Computed values

Compound & Symmetry & System & Theory & AMSET input static dielectric constant ε$_{0}$ & Effective polar optical phonon energy [meV] \\
\hline
Cu7AgP16 & P1 & temperature: 600, bands: hse06, carriers: holes, doping: 19 & phonons at Γ and the response to a field (r²SCAN) & 14.9 & 17 \\
alpha′-Ga$_{2}$S$_{3}$ & Cc, monoclinic & temperature: 300, bands: hse06, carriers: electrons, doping: 19 & phonons at Γ and the response to a field (r²SCAN) & 9.3 & 31 \\
Bi$_{2}$BaLi$_{6}$Te & R3m, rhombohedral & temperature: 600, bands: hse06, carriers: electrons, doping: 19 & phonons at Γ and the response to a field (r²SCAN+rVV10) & 19.0 & 23 \\
CuTlO & P2$_{1}$/m, monoclinic & - & phonons at Γ and the response to a field (r²SCAN+U) & 13.9 & 22 \\
As$_{2}$Te$_{2}$Se & P2$_{1}$/c, monoclinic & temperature: 600, bands: hse06, carriers: electrons, doping: 19 & phonons at Γ and the response to a field (r²SCAN+rVV10) & 16.9 & 11 \\
Zn8Bi3Sb13 & P1 & temperature: 600, bands: hse06, carriers: electrons, doping: 19 & phonons at Γ and the response to a field (r²SCAN+rVV10) & 14.7 & 17 \\
Ga$_{2}$In$_{2}$AuAg$_{3}$Te$_{8}$ & P$\bar{4}$, tetragonal & temperature: 900, bands: hse06, carriers: holes, doping: 19 & phonons at Γ and the response to a field (r²SCAN+rVV10) & 13.9 & 14 \\
MgCd3Te8 & R-3 & temperature: 900, bands: hse06, carriers: electrons, doping: 19 & phonons at Γ and the response to a field (r²SCAN+rVV10) & 18.9 & 15 \\
zinc-blende AlSb & - & temperature: 600, bands: hse06, carriers: electrons, doping: 19 & phonons at Γ and the response to a field (r²SCAN) & 11.5 & 41 \\
ZrAt$_{2}$ & P6$_{3}$/mmc, hexagonal & temperature: 600, bands: hse06, carriers: electrons, doping: 19 & phonons at Γ and the response to a field (r²SCAN+D4) & 12.5 & 26 \\
W$_{3}$Ca$_{2}$O$_{8}$ & Cm, monoclinic & - & phonons at Γ and the response to a field (r²SCAN+U) & 13.2 & 66 \\
CdSbAs & I212121 & temperature: 600, bands: hse06, carriers: holes, doping: 19 & phonons at Γ and the response to a field (r²SCAN+rVV10) & 22.6 & 11 \\